Computed values

At the r2SCAN+D3(BJ) level, Bi2GaO4F in C2/m shows a low-frequency dielectric constant of 62.2. At the r2SCAN meta-GGA level, ferroelectric lithium niobate ((0001) plane strained biaxially by -1%) shows a strain along the (0001) plane normal of 0.584 %. At the r2SCAN meta-GGA level, CoIn2SnBi in P3m1 (remark: without LO-TO splitting) shows a highest Γ-point phonon frequency of 197 cm-1. At the DFT (PBEsol) level, AgLiCdSiS4 in I-4 shows a bulk modulus B of 54 GPa. According to SevenNet-l3i5 (machine-learned potential), zinc sulfide in P3m1 ((0001) plane strained biaxially by +0.8%) has a ΔE vs. the undeformed cell of 1.101 meV/atom and an average in-plane stress (tensile positive) of 1.074 GPa. According to GW (G0W0 from r2SCAN), K2Cd2OSe2 in C2/m ((010) plane strained biaxially by -3%) has a computed smallest direct gap of 2.632 eV. At the HSE06 hybrid DFT level, ZrAuZn in P63/mmc shows a volume per atom of 17.6 Å³/atom. According to r2SCAN meta-GGA, MgHgS2 in P-4m2 has an average electron effective mass of 0.18 m0. According to LDA+U, SrPbF6 in R-3m (on the lattice of SrGeF6) (remark: without LO-TO splitting) has a highest Γ-point phonon frequency of 693 cm-1. According to PET-OMAD-S (machine-learned potential), silicon disulfide in Cc has a G_Hill of 17.52 GPa, a Hill-averaged Young's modulus of 42.80 GPa, a Hill-averaged Poisson ratio of 0.221, an aggregate compressional wave velocity VP of 4.690 km/s, an aggregate shear-wave velocity VS of 2.806 km/s and a θD from elastic constants of 325.4 K. According to DFT (PBEsol), Mg3CaO4 in Pmmm has a θD from elastic constants of 822.3 K. At the PET-OMat-S (machine-learned potential) level, Ta3MnRh4 in I4/mmm (remark: without LO-TO splitting) shows a highest Γ-point phonon frequency of 223 cm-1. According to optB88-vdW, Ca4GeSe5 in I4 has a computed band gap Eg of 2.24 eV. At the AM05 level, aluminum niobate in I41md shows an average electron effective mass of 1.51 m0. According to PET-OMat-S (machine-learned potential), NbRh3Ga2 in P4/mmm has a G_Hill of 88.24 GPa, a Hill-averaged Young's modulus of 230.0 GPa, an elastic constant C11 of 326.7 GPa, an elastic constant C12 of 113.1 GPa, an elastic constant C13 of 146.7 GPa and an elastic constant C33 of 290.4 GPa. According to PBE0, Cd2STe in P3m1 has a computed smallest direct gap of 1.567 eV.